DFT results

When K migration by the vacancy mechanism in TiAl3 in I4/mmm (on Al's site, paired with a vacancy of Al) is calculated with RPBE on r²SCAN geometries (remark: not checked against measurements; activation energies built on it missed their lab check), the migration energy in the (001) plane is 1.57 eV, the upper bound on the 3D migration barrier is 2.21 eV and the highest saddle-point energy for solute jumps, relative to the most stable solute–vacancy pair is 1.57 eV.

We ran PBEsol on diffusion of the Co vacancy along the Σ11 (113)[1-10] symmetric tilt grain boundary in fluorite CoSi2 (remark: not checked against measurements; may depend on the cell's width) and found that its E_m along [33-2] is 3.33 eV, its excess migration barrier over bulk for the easiest direction is -0.55 eV and its migration barrier in the easiest direction minus the bulk's, plus the segregation energy is -2.07 eV.